monoclinic CoCu (#10), (001) surface plane, 12.1 Å film by PBEsol -> mean nearest-neighbour distance 2.406 angstrom, separation of the film's two opposite outermost atomic planes 10.26 angstrom, min. internuclear distance 2.362 angstrom
orthorhombic dicobalt phosphide (#62), (001) surface plane, 6.5 Å film by PBEsol -> mean nearest-neighbour distance 2.166 angstrom, separation of the film's two opposite outermost atomic planes 5.030 angstrom, min. internuclear distance 2.124 angstrom
TiNbRu2 (Fm-3m), (110) surface, 8.7 Å film by PBEsol -> mean nearest-neighbour distance 2.595 angstrom, separation of the film's two opposite outermost atomic planes 6.699 angstrom, min. internuclear distance 2.497 angstrom
orthorhombic AgCu2Pt (#25), (110) surface plane, 4.4 Å film by r²SCAN -> mean nearest-neighbour distance 2.591 angstrom, separation of the film's two opposite outermost atomic planes 2.512 angstrom, min. internuclear distance 2.543 angstrom
monoclinic Co2FePd2 (#12), (100) surface plane, 10.9 Å film by PBEsol -> mean nearest-neighbour distance 2.456 angstrom, separation of the film's two opposite outermost atomic planes 9.786 angstrom, min. internuclear distance 2.368 angstrom
GeTe, (10-10) film, about 7 Å thick, with S for the outermost Te by PBEsol -> mean nearest-neighbour distance 2.671 angstrom, distance between the outermost atomic planes 4.963 angstrom, nearest-neighbour distance from a substitution site to the rest of the slab 2.636 angstrom
monoclinic Mo2W3 (#12), (110) surface plane, 8.4 Å film by PBEsol -> mean nearest-neighbour distance 2.588 angstrom, separation of the film's two opposite outermost atomic planes 7.215 angstrom, min. internuclear distance 2.515 angstrom
tetragonal CaISbSr (#123), (110) surface plane, 6.6 Å film by PBEsol -> mean nearest-neighbour distance 3.170 angstrom, separation of the film's two opposite outermost atomic planes 3.744 angstrom, min. internuclear distance 3.169 angstrom
cuprostibite (dicopper antimonide), (100) surface plane, 4.0 Å film by PBE -> mean nearest-neighbour distance 2.527 angstrom, separation of the film's two opposite outermost atomic planes 3.032 angstrom, min. internuclear distance 2.444 angstrom
trigonal AlInN2 (#156), (11-20) surface plane, 8.3 Å film by PBEsol -> mean nearest-neighbour distance 1.947 angstrom, separation of the film's two opposite outermost atomic planes 7.290 angstrom, min. internuclear distance 1.779 angstrom
rhombohedral CoPd (#166), (11-20) surface plane, 8.0 Å film by PBE -> mean nearest-neighbour distance 2.510 angstrom, separation of the film's two opposite outermost atomic planes 6.852 angstrom, min. internuclear distance 2.388 angstrom
TiZrO4 (P-421m), (100) surface, 9.5 Å film by PBE -> mean nearest-neighbour distance 1.904 angstrom, separation of the film's two opposite outermost atomic planes 9.243 angstrom, min. internuclear distance 1.823 angstrom
Au3In (Pmmn), (100) surface, 7.1 Å film by PBEsol -> mean nearest-neighbour distance 2.906 angstrom, separation of the film's two opposite outermost atomic planes 5.043 angstrom, min. internuclear distance 2.871 angstrom
trigonal Sb2SrZn2 (#164), (11-20) surface plane, 6.7 Å film by PBEsol -> mean nearest-neighbour distance 2.769 angstrom, separation of the film's two opposite outermost atomic planes 4.853 angstrom, min. internuclear distance 2.627 angstrom
Au2Ag (P-3m1), (11-20) surface, 5.8 Å film by PBEsol -> mean nearest-neighbour distance 2.754 angstrom, separation of the film's two opposite outermost atomic planes 4.220 angstrom, min. internuclear distance 2.750 angstrom
C40 niobium disilicide (#181), (0001) surface plane, 6.6 Å film by PBE -> mean nearest-neighbour distance 2.594 angstrom, separation of the film's two opposite outermost atomic planes 4.483 angstrom, min. internuclear distance 2.570 angstrom
tetragonal AlGaO6Te (#113), (100) surface plane, 6.9 Å film by PBE -> mean nearest-neighbour distance 1.887 angstrom, separation of the film's two opposite outermost atomic planes 6.640 angstrom, min. internuclear distance 1.780 angstrom
tetragonal lanthanum copper oxysulfide (#129), (100) surface plane, 8.0 Å film by PBE -> mean nearest-neighbour distance 2.276 angstrom, separation of the film's two opposite outermost atomic planes 6.183 angstrom, min. internuclear distance 2.252 angstrom
clinoenstatite-type magnesium metagermanate, (001) surface plane, 7.7 Å film by PBE -> mean nearest-neighbour distance 1.796 angstrom, separation of the film's two opposite outermost atomic planes 6.483 angstrom, min. internuclear distance 1.689 angstrom
Hf2TaC3 (I4/mmm), (001) surface, 6.8 Å film by PBEsol -> mean nearest-neighbour distance 2.219 angstrom, separation of the film's two opposite outermost atomic planes 4.516 angstrom, min. internuclear distance 2.180 angstrom
orthorhombic In3PSb2 (#44), (010) surface plane, 6.7 Å film by PBEsol -> mean nearest-neighbour distance 2.662 angstrom, separation of the film's two opposite outermost atomic planes 5.040 angstrom, min. internuclear distance 2.571 angstrom
Ga3Al2As5 (Imm2), (100) surface, 6.1 Å film by PBE -> mean nearest-neighbour distance 2.478 angstrom, separation of the film's two opposite outermost atomic planes 4.561 angstrom, min. internuclear distance 2.454 angstrom
trigonal rubidium hexafluorostannate (#164), (10-10) surface plane, 21.4 Å film by PBE -> mean nearest-neighbour distance 2.223 angstrom, separation of the film's two opposite outermost atomic planes 19.49 angstrom, min. internuclear distance 1.993 angstrom
cubic NiSiV (#216), (110) surface plane, 9.7 Å film by PBE -> mean nearest-neighbour distance 2.324 angstrom, separation of the film's two opposite outermost atomic planes 7.884 angstrom, min. internuclear distance 2.276 angstrom